Computed values

Formula; Case; Functional; Remark; ²H quadrupole coupling constant C_Q [MHz]; η_Q
low-density non-crystalline InGaZnO₄ (mass density 4.75 g/cm³); "H atom (neighbours Zn at 1.71 Å (which has 4 O), In at 1.81 Å (4 O); nearest O at 2.57 and 2.68 Å) at interstitial H (charge -1; as H on metal; nearest metals Zn at 1.7 Å, In at 1.8 Å, Zn at 2.9 Å, In at 3.2 Å and Ga at 3.3 Å)"; LAK on r2SCAN geometries; "such values missed their lab check, which had only other elements; a learned potential made the glass; usually not the lowest form at this charge"; 0.063; 0.35